{"formula": "In4 O5 Te1", "sg": "C2/m", "xc": "r²SCAN", "remark": "without LO-TO splitting", "highest-frequency Γ mode without LO–TO splitting [1/cm]": 716}
{"formula": "Hf3 Se5 Te3 W1", "sg": "P3m1", "xc": "r2SCAN+rVV10", "remark": "without LO-TO splitting", "highest-frequency Γ mode without LO–TO splitting [1/cm]": 234}
{"formula": "ZrGe", "sg": "Cmcm", "xc": "PET-OMAD-S (machine-learned potential)", "remark": "without LO-TO splitting", "highest-frequency Γ mode without LO–TO splitting [1/cm]": 248}
{"formula": "orthorhombic zinc monoarsenide", "case": "uniaxially strained by -1.6% along [010]", "xc": "r²SCAN", "remark": "without LO-TO splitting", "highest-frequency Γ mode without LO–TO splitting [1/cm]": 261}